DFT results

According to PBEsol ΔSCF on HSE06 geometries, a Si atom (bonded to 1 O at 1.64 Å and 3 Si at 2.44 to 2.48 Å; 1.4 Å from the defect's centre; 1.3 Å into the Si from the interface) at an O vacancy (charge 0; 0.9 Å into the Si from the interface) in a stack of SiO2 on Si(001) (model 2) (remark: atoms' shifts narrowly missed their lab check; one small model of the interface; the frozen core made Si's shifts 12% too large in test molecules) has a Si 2p CLS vs. the average BE inside defect-free Si of 1.06 eV, an initial-state contribution to the Si 2p core-level shift relative to the mean line position inside the defect-free Si of 0.85 eV and a contribution of final-state effects to ΔE_B(Si 2p), measured from the mean E_B inside the Si without the defect of 0.21 eV.